Computed values

HfZrO4 (Pc), Ge on Hf's site, polar orthorhombic phase, Hf and Zr in alternate (001) planes, charge -2
functional: r2SCAN
remark: such values missed their lab check, which had only other elements
ΔEB(Zr 3d) relative to the perfect crystal (initial state, mean of 2 atoms 3.4 Å from the defect centre): -0.34 eV
ΔEB(Zr 3d) relative to the perfect crystal (initial state, mean of 2 atoms 3.5 Å from the defect centre): -0.32 eV
initial-state ΔBE(Hf 4f) vs. defect-free crystal (single atom at r = 3.6 Å from defect center): -0.31 eV
ΔEB(Zr 3d) relative to the perfect crystal (initial state, mean of 2 atoms 3.6 Å from the defect centre): -0.36 eV
ΔEB(Hf 4f) relative to the perfect crystal (initial state, mean of 2 atoms 3.7 Å from the defect centre): -0.47 eV
initial-state ΔBE(Zr 3d) vs. defect-free crystal (single atom at r = 4.0 Å from defect center): -0.41 eV

monoclinic ZrO2 (P21/c), Li on Zr's site, charge -3
functional: r2SCAN
remark: such values missed their lab check, which had only other elements
initial-state ΔBE(Zr 3d) vs. defect-free crystal (single atom at r = 3.0 Å from defect center): -0.74 eV
ΔEB(Zr 3d) relative to the perfect crystal (initial state, mean of 2 atoms 3.4 Å from the defect centre): -0.71 eV
ΔEB(Zr 3d) relative to the perfect crystal (initial state, mean of 2 atoms 3.5 Å from the defect centre): -0.59 eV
initial-state ΔBE(Zr 3d) vs. defect-free crystal (single atom at r = 3.6 Å from defect center): -0.57 eV
initial-state ΔBE(Zr 3d) vs. defect-free crystal (single atom at r = 3.7 Å from defect center): -0.76 eV